DFT results

Compound  Space group  System  Method  Result  measured
Pb₂SiN₄  #9  -  PBE  ρ 8.470 g/cm3; mean NN distance 1.936 angstrom; unit-cell parameter a 7.203 angstrom; unit cell dimension b 10.97 angstrom; c-axis length 6.103 angstrom; lattice angle β of the conventional cell 125.8 °  -
ordered Si₀.₅Ge₀.₅  #15  -  optB86b-vdW  density of states N(E) averaged over approximately EF ± 0.2 eV 0.136 states/eV per atom  -
SnMo₆S₈  #148  -0.8% uniaxial strain along [0001]  LDA  calculated bandgap energy 0.00 eV  unstrained SnMo6S8 (Chevrel phase, rhombohedral, R-3): band gap 0 eV (a metal, no gap)
La2Ti2O7  Fd-3m  on the lattice of La2Zr2O7  LDA  CBM effective mass 0.96 m_0  -